Simulation summary

Task: estimate the r2SCAN meta-GGA result for N on Si's site with added H near the interface of nitrided SiO2 on 4H-SiC(11-20) (2.3 Å on the 4H-SiC side of interface 1) (remark: one site in one model; the passivant doesn't stay bonded at the defect; includes a wider rearrangement of the stack; its depth differs with its charge; the same calculation in HSE06 missed its lab check).
Answer: thermodynamic transition level ε(+2/0) relative to the 4H-SiC valence band maximum 0.59 eV